Fe2VAl [Fm-3m] was studied in r²SCAN, where its lowest E_f (antisite pair) equals 0.77 eV.
Within r2SCAN+rVV10, BaIn2Te2Se2 [#62] (elements: metals) is found to have a lowest E_f (antisite pair) of 1.55 eV.
Within r²SCAN, Ni6Pt5 [#1] is found to have a lowest E_f (antisite pair) of -0.14 eV.
Within HSE06+D3, Mg5TeSe3S [R3m] (elements: metals) is found to have a lowest E_f (antisite pair) of 7.51 eV.
Within r²SCAN, Rh2FeGa [#225] (elements: metals) is found to have a lowest E_f (antisite pair) of 0.43 eV.
Within r²SCAN, Li3AcAs2 [#164] (elements: metals) is found to have a lowest E_f (antisite pair) of 2.50 eV.
Within r²SCAN, ThAuH [#63] is found to have a lowest E_f (antisite pair) of 3.34 eV.
Within r²SCAN, MnFe3SiTe2Cl2 [#156] (elements: metals) is found to have a lowest E_f (antisite pair) of 1.19 eV.
AcCo2Al9 [#191] (elements: metals) was studied in r²SCAN, where its lowest E_f (antisite pair) equals 3.43 eV.
Within r²SCAN, BaCu2GeSe2S2 [#152] (elements: metals) (remark: another defect is cheaper) is found to have a lowest E_f (antisite pair) of 2.23 eV.
SrZn2 [#74] (elements: metals) was studied in r²SCAN, where its lowest E_f (antisite pair) equals 3.03 eV.
Within r²SCAN, Co2ZrGe [P63/mmc] is found to have a lowest E_f (antisite pair) of 1.33 eV.